compound & symmetry & system & method & remark & formation energy [eV] \\
\hline
Mg14YSc & P4/mmm & neutral oxygen in an interstitial position, 64 atoms per supercell, pure elements as reference & r2SCAN & - & -4.70 \\
MoCrPt14 & P4/mmm & neutral Pt vacancy (site 3 of 5), 32-atom cell, from the pure elements & r2SCAN+rVV10 & - & 1.87 \\
YGa6 & P4/nbm & neutral antisite yttrium on the gallium sublattice (5-fold site), 28-atom supercell, Ga-rich conditions & LDA & doubtful: it includes the strain energy of another functional's geometry & 3.25 \\
Ga9NAs8 & P31m & neutral vacancy on the gallium sublattice (site 4 of 4), 36 atoms per supercell, pure elements as reference & r2SCAN+D3(BJ)-ATM & doubtful & 3.23 \\
Y4Zn3Ga & R-3m & neutral vacancy on the zinc sublattice (14-fold site), 32 atoms per supercell, pure elements as reference & PET-OMAD-S (machine-learned potential) & - & 1.15 \\
TaNb8 & I4/mmm & neutral Nb vacancy (next to 8 Nb), 27-atom cell, Ta-rich & PET-MAD-S 1.6 (machine-learned potential) & - & 2.60 \\
ScPt6Al & P4/mmm & neutral antisite platinum on the aluminum sublattice, 32 atoms per supercell, pure elements as reference & r2SCAN+SOC & doubtful: it includes the strain energy of another functional's geometry & 3.38 \\
TiCo2Pt & P4/mmm & neutral vacancy on the platinum sublattice, 32 atoms per supercell, pure elements as reference & PET-OMat-S (machine-learned potential) & - & 3.28 \\